Computed values

According to r2SCAN meta-GGA, an O atom (of a hydroxyl; neighbours In at 2.22 Å (which has 6 O), In at 2.29 Å (6 O), In at 2.36 Å (7 O); H at 0.971 Å; 0.97 Å from the defect) at interstitial H (charge +1; as a hydroxyl; nearest metals In at 2.7 Å, Ga at 2.7 Å, In at 2.8 Å, In at 2.8 Å and Ga at 3.2 Å) in amorphous In-Ga-Zn-O (In:Ga:Zn = 4:2:3) (remark: not checked against measurements; a learned potential made the glass; without the cell's charged background, about 0.2 eV higher per unit of positive charge; with the core hole its sign may differ) has an O 1s XPS binding energy shift (initial-state approximation) referenced to the mean of all O sites in the defect-free film of 1.19 eV and a ΔE<sub>B</sub>(O 1s, initial state) with respect to the same site in the defect-free cell of 1.56 eV. According to TASK on r2SCAN+rVV10 geometries, 2H-MoSe<sub>2</sub>:V (P63/mmc, [V] = 3.2×10²⁰ cm⁻³, 2% of Mo sites) (layered bulk crystal, periodic neutral dopants, pristine r2SCAN+rVV10 cell, no SOC) (remark: not checked against measurements) has an energy of the conduction valley at 0.25 of the way from K to H relative to the band edge (undoped host) of 0.032 eV, a change on doping in the energy of the conduction valley at 0.25 of the way from K to H relative to the band edge of -0.008 eV, a depth of the valence valley at K below the valence band edge (undoped host) of 0.330 eV and a change on doping in the depth of the valence valley at K below the valence band edge of -0.044 eV. At the ωB97M-V/SMD//B3LYP-D4 with no outer waters level, the aqueous-phase complex formation equilibrium [In(H<sub>2</sub>O)<sub>6</sub>]³⁺ + C<sub>3</sub>H<sub>3</sub>N<sub>2</sub>⁻ ⇄ [In(C<sub>3</sub>H<sub>4</sub>N<sub>2</sub>)(OH)(H<sub>2</sub>O)<sub>4</sub>]²⁺ + H<sub>2</sub>O (ligand, in any protonation state: pyrazole) (remark: this method missed its lab check; the method's mean absolute error on like measurements is 8.1 log units) shows a base-10 logarithm of the binding constant K at 25 °C of 24.0 and a standard reaction Gibbs energy at 25 °C of -136.7 kJ mol⁻¹. At the r2SCAN meta-GGA level, a Ga atom (bonded to 4 O; 2.73 Å from the defect) at interstitial H (charge -1; as H on metal; nearest metals Zn at 1.7 Å, In at 2.0 Å, Zn at 2.1 Å, Ga at 2.7 Å and Ga at 3.4 Å) in amorphous phase of InGaZnO<sub>4</sub> (270 K/ps quench) (remark: not checked against measurements; a learned potential made the glass; usually not the lowest form at this charge; without the cell's charged background, about 0.2 eV higher per unit of positive charge; with the core hole its sign may differ) shows a Ga 1s XPS binding energy shift (initial-state approximation) referenced to the mean of all Ga sites in the defect-free film of 0.18 eV and a ΔE<sub>B</sub>(Ga 1s, initial state) with respect to the same site in the defect-free cell of -0.01 eV. At the transition-state theory on r2SCAN+rVV10 level, the reaction N-H* + Hf(MeCp)2Me(OMe) → N-Hf(MeCp)2(OMe)* + CH4 (Hf(MeCp)2Me(OMe) = methoxo(methyl)bis(methylcyclopentadienyl)hafnium) at a full inhibitor layer of acetic acid (bound by AcOH + NH2* → C2H3O2* + NH3; 4.3 per nm²), less one molecule per cell, on a-Si<sub>3</sub>N<sub>4</sub> slab terminated by NH<sub>2</sub> (4.3 nm⁻²) and NH (4.3 nm⁻²) (in-plane cell area 1.16 nm², pressure of the gas 10 Pa) (remark: not checked against measurements; a spectator ligand has slipped on or left its metal; its edge-sharing tetrahedra may be unusually reactive; one patch of a glass that a learned potential made; the slab has a lower form; with estimated vibrations) shows a log10 of the net rate per site in s⁻¹ at 150 °C, ignoring competing reactions of -17.1, a log10 of the net rate per site in s⁻¹ at 250 °C, ignoring competing reactions of -14.7 and a log10 of the net rate per site in s⁻¹ at 350 °C, ignoring competing reactions of -13.1. According to ωB97M-V//r2SCAN+rVV10, the reaction Mo(CO)6 → Mo(CO)5* + CO at a full inhibitor layer of butyltrihydroxysilane (bound by Si(nBu)(OH)3 + H* → SiC4H11O2* + H2O; 2.8 per nm²), less one molecule per cell, on amorphous SiO<sub>2</sub> surface bearing 4.1 OH groups per nm² (1.45 nm² periodic slab model) (remark: not checked against measurements; one patch of a glass that a learned potential made; the slab has a lower form) has a ΔE<sub>r</sub> for forming the adsorbed products from the non-interacting reactants of 0.16 eV. At the ωB97M-V//r2SCAN+rVV10 level, the reaction Zn(acnac)* + F* → Zn vacancy + ZnF(acnac)(g) (acnac = 4-iminopent-2-en-2-olate) at a top Zn atom (originally bonded to 4 F and 1 O) on (10-10) surface of fluorinated wurtzite-type ZnO, 11.9 F atoms/nm² (in-plane supercell area: 1.34 nm2) (remark: not checked against measurements; the surface is metastable, as it has a lower form) shows a ΔE<sub>des</sub> of the etch product of 2.72 eV. According to optB88-vdW//r2SCAN+rVV10, the reaction [C2H3O2]* + Mo(CO)6 → [C2H3O2]Mo(CO)5* + CO at a full inhibitor layer of acetic acid (bound by AcOH → C2H3O2* + ½ H2; 7.4 per nm²), less one molecule per cell, on clean (110) facet of W (1.48 nm² periodic slab model) (remark: not checked against measurements; a lower path may exist) has a ΔE‡ relative to the separated reactants of 1.54 eV and a ΔE‡ (from the adsorbed state) of 2.00 eV. At the rev-vdW-DF2 level, the elementary step HCN* + * → CN* + H* on Ru(10-11) (remark: this method missed its lab check) shows an activation barrier relative to the adsorbed reactant of 0.50 eV and a transition-state energy relative to the gas-phase reactant of -1.94 eV. According to HSE06-D3(BJ)//r2SCAN+rVV10, the reaction Si-H* + HfCl4 → Si-HfCl3* + HCl on Si(100) (2×1) reconstructed surface with every dimer atom capped by one H (1.18 nm² periodic slab model) (remark: r2SCAN+rVV10 missed its lab check on barriers) has a ΔE‡ (from the adsorbed state) of 1.63 eV and a ΔE‡ relative to the separated reactants of 0.94 eV. At the r2SCAN meta-GGA level, a regular Si-Si bond with added 2 H near the interface of SiO2 on Si(001) (model 2) (d<sub>int</sub> = 1.9 Å (in Si, from interface #1)) (remark: one site in one model; one charge is only metastable; the same calculation in HSE06 missed its lab check) shows an E(+2/+1) − E<sub>V</sub>, with E<sub>V</sub> of Si of -0.04 eV. At the DD-RSH-CAM level, Ba on Ti's site in rutile TiO2 (P42/mnm) shows a transition level (0/-2) above E<sub>v</sub> of 1.69 eV and a transition level (0/-2) below E<sub>c</sub> of 2.38 eV. According to r2SCAN+rVV10, a Si atom (in C4H10NSi; bonded to N, and to 3 Ir of the surface) of reacted SiH3(NEt2) (split into C4H10NSi (on Ir) and 3 × H (on Ir)) on uncovered (111) face of iridium (coverage = 0.98/nm2) (remark: other products may be lower) has a d_Si-N of 1.69 Å, a d<sub>min</sub>(Si_ads–Ir_surf) of 2.29 Å, a maximum Si–Ir bond distance to the substrate of 2.36 Å and a perpendicular height above the outermost heavy atom of the adsorbate-free substrate of 1.8 Å. At the CCSD(T)//PBE0-D3(BJ) level, the gas-phase reaction Zr(NH2)(NMe2)3 → Zr(NMe2)3 + NH2 (remark: not checked against measurements) shows a bond strength as the dissociation enthalpy at T = 298 K of 413.8 kJ mol⁻¹. At the r2SCAN meta-GGA level, polar orthorhombic (Pca21) HfO<sub>2</sub> with N on 3.12% of the anion sites and compensating vacancies on 1.56% of the O sites ((111) thin film biaxially strained by +2%, Hf<sub>32</sub>O<sub>61</sub>N<sub>2</sub> simulation cell, single-domain state, x_1 along the long axis, x_3 along P measured from fluorite) (remark: not checked against measurements) shows a piezoelectric coefficient e<sub>33</sub> of -1.26 C/m², a piezoelectric coefficient e<sub>31</sub> of -2.86 C/m², a piezoelectric coefficient e<sub>32</sub> of -1.66 C/m², a piezoelectric coefficient e<sub>15</sub> of -0.53 C/m² and a piezoelectric coefficient e<sub>24</sub> of 0.54 C/m². According to r2SCAN-D4//ωB97X-D3(BJ), H⁻ production by DEA to gas-phase BH(PH<sub>3</sub>) with B(PH<sub>3</sub>) as the neutral fragment (remark: not checked against measurements; a ground state's spin is unsure) has a thermodynamic threshold (T = 0 K) of 3.46 eV. According to HSE06-D3(BJ)//r2SCAN+rVV10, the reaction Hf* + F* + Al(CH3)3(g) → Hf(CH3)* + AlF(CH3)2(g) at a top Hf atom (originally bonded to 5 F and 1 O) on amorphous HfO2 with 6.7 F per nm² (1.19 nm² cell) (remark: not checked against measurements; one patch of a glass that a learned potential made; the surface is metastable, as it has a lower form) has a reaction energy of the ligand uptake step of 0.16 eV. At the r2SCAN meta-GGA level, O vacancy in the vicinity of the a-In<sub>3</sub>GaZn<sub>2</sub>O<sub>8</sub>/a-Al<sub>2</sub>O<sub>3</sub> interface (d<sub>int</sub> = 1.3 Å (in a-Al<sub>2</sub>O<sub>3</sub>, from interface #1)) (remark: one site in one model; one charge is only metastable; the same calculation in HSE06 missed its lab check) shows a (+1/0) charge transition level above the VBM of amorphous In<sub>3</sub>GaZn<sub>2</sub>O<sub>8</sub> of 1.77 eV. At the ωB97M-V//r2SCAN+rVV10 level, the reaction GeH4(g) + Cl* → GeH3* + HCl(g) (exchange with a surface group; the two bonds swap partners) at a surface Ge atom next to Si on chlorine-passivated silicon (001) surface with 2×1 periodicity (2.36 nm² simulation cell) (remark: not checked against measurements) shows a pre-reaction adsorption energy, negative when bound of -0.16 eV, an E(separated products) − E(separated reactants) of 0.02 eV and a reaction energy ΔE, separated reactants → adsorbed products (before desorption) of 0.11 eV. According to rev-vdW-DF2, the Al(CH<sub>3</sub>)<sub>3</sub>Cl* fragmentation step giving Al(CH<sub>3</sub>)<sub>2</sub>Cl* + CH<sub>3</sub>* on an Al<sub>3</sub>Sc(111) slab with an Al/Sc mixed termination (remark: this method puts whole depositions too far uphill; an adsorbate has partly split) has a reaction energy at infinite separation of the adsorbed species of -0.60 eV. At the rev-vdW-DF2 on r2SCAN+rVV10 geometries level, one Ne atom in amorphous Si<sub>36</sub>O<sub>75</sub>H<sub>6</sub> cell representing SiO<sub>2</sub> with one OH per six silicon atoms (lowest-energy site in one cell, centered 3.03 Å from the nearest atom of the pristine glass, shortest contact Ne–O 3.04 Å) (remark: not checked against measurements; the glass is a bond-switching model) shows an E<sub>sol</sub> (vs. free gas, < 0 if bound) of -0.11 eV. According to DFT-LDA, polar orthorhombic (Pca21) HfO<sub>2</sub> with Al on 12.5% of the cation sites and F on 6.25% of the anion sites (σ = 0, Hf<sub>28</sub>Al<sub>4</sub>O<sub>60</sub>F<sub>4</sub> SQS (one configuration), monodomain, direction 1 = longest axis, direction 3 = +P defined from the fluorite structure) (remark: not checked against measurements; a more distorted form of the stress-free polar phase is lower; uncertain, as one strain is very soft) has a piezoelectric strain coefficient d<sub>33</sub> of -1.4 pm/V, a piezoelectric strain coefficient d<sub>31</sub> of -5.8 pm/V, a piezoelectric strain coefficient d<sub>32</sub> of -2.1 pm/V, a piezoelectric strain coefficient d<sub>15</sub> of -5.6 pm/V and a piezoelectric strain coefficient d<sub>24</sub> of 6.0 pm/V. According to r2SCAN meta-GGA, cleavage on the (100) plane of NiSi (Pnma) (MnP-type structure, axes b < a < c, cut between atomic planes 0.87 Å apart, with Ni outermost on one side and Si on the other) (remark: not checked against measurements; r2SCAN probably overstates the clean faces' magnetism) has an ideal work of separation to form two surfaces relaxed with (1×1) periodicity of 4.65 J/m2. At the transition-state theory on rev-vdW-DF2//r2SCAN+rVV10 (no better than guessing on published processes) level, the initial uptake of MoCl5 after the inhibitor 1-octanethiol (100 Pa; a layer with a one-molecule gap in each cell wherever it stays) on bare Mo(110) versus amorphous SiO2 with 4.1 OH per nm² (precursor at 10 Pa) (remark: this method missed its lab check on sticking probabilities; first steps on ideal surfaces, not a film's selectivity; one patch of a glass that a learned potential made; the slab has a lower form; this approach missed its lab check on selectivity; uptake on Mo(110) is rough; uptake on SiO2 may be too low) shows a base-10 logarithm of the uptake rate on Mo(110) relative to SiO<sub>2</sub> at 250 °C of -3.2, a base-10 logarithm of the uptake rate on Mo(110) relative to SiO<sub>2</sub> at 400 °C of -2.6 and a base-10 logarithm of the uptake rate on Mo(110) relative to SiO<sub>2</sub> at 550 °C of -2.2.